| Crystal | Space group | Theory | Remark | Calculated band-gap energy [eV] |
|---|---|---|---|---|
| Ta4InGaC2 | P-6m2 | DFT (r2SCAN) | - | 0.00 |
| PdAs2F8 | C2/m | hybrid DFT (HSE06) | - | 2.77 |
| K2ZrSi3O9 | P63/m | hybrid DFT (HSE06) | - | 6.68 |
| Cu2MnCl4 | Cmmm | hybrid DFT (HSE06) | - | 3.29 |
| ZrIBr | P21/m | hybrid DFT (HSE06) | - | 0.60 |
| AgFeCl3 | C2/m | hybrid DFT (HSE06) | - | 3.48 |
| K2Ag2ThTe4 | C2/m | r2SCAN+rVV10 | - | 0.88 |
| (C4H4N2)(C4H4O4) | P-1 | r2SCAN+rVV10 | - | 3.19 |
| Sc6CuAs2 | P-62m | DFT (r2SCAN) | - | 0.00 |
| Co3Ni12Ga | P4/mmm | hybrid DFT (HSE06) | - | 0.00 |
| RhPTe | P213 | DFT (r2SCAN) | - | 0.89 |
| LiCr2S4 | Fd-3m | hybrid DFT (HSE06) | - | 0.00 |
| SrCa2IrO6 | P21/c | DFT (r2SCAN) | - | 1.01 |
| NaInNpCl6 | P-31c | hybrid DFT (HSE06) | - | 2.01 |
| CsTlPaBr6 | P-31c | hybrid DFT (HSE06) | - | 3.19 |
| aluminum thiophosphate | C2/m | hybrid DFT (HSE06) | - | 2.99 |
| Zn3TeSe2 | Cc | hybrid DFT (HSE06) | - | 2.28 |
| Rb3Ag2CeF9 | P-3m1 | hybrid DFT (HSE06) | - | 1.34 |
| La2Ge9 | Pmmn | DFT (r2SCAN) | - | 0.00 |
| Ca2Ir3GaGe4 | P-4m2 | hybrid DFT (HSE06) | - | 0.00 |
| Al2Si2O5(OH)4 | Cc | hybrid DFT (HSE06) | - | 7.14 |
| ferrous oxide | C2/c | hybrid DFT (HSE06) | - | 2.25 |
| NaErP4O12 | P21/c | DFT (r2SCAN) | 4f levels left out | 6.51 |
| ScFe2Al4 | I4/mmm | DFT (r2SCAN) | - | 0.00 |